DFT results

We ran r2SCAN on an In atom (bonded to 5 O; 3.01 Å from the defect) at interstitial H (charge -1; as a hydroxyl; nearest metals Zn at 2.5 Å, Zn at 2.7 Å, In at 2.7 Å, In at 3.0 Å and In at 3.0 Å) in amorphous In-Zn-O with In:Zn = 2:1 (remark: not checked against measurements; a learned potential made the glass; the structure isn't a minimum in HSE06; it may ionize in a larger cell; metals trap two of the electrons, and in HSE06 such forms are almost never as stable as charge +1; includes a lasting rearrangement of the glass; without the cell's charged background, about 0.2 eV higher per unit of positive charge; with the core hole its sign may differ) and found that its initial-state In 1s binding-energy shift (relative to its element's mean in the defect-free film) is 0.15 eV and its initial-state In 1s binding-energy shift (relative to the same atom without the defect) is 0.45 eV.